Q: What does ωB97X-D3(BJ) give for gaseous BMe3(OMe2)⁺ (doublet, cation of: (dimethyl ether)trimethylboron)?
A: The highest Hirshfeld spin population on one methyl ligand is 0.71 and the Hirshfeld spin population on the dimethyl ether ligand is 0.04.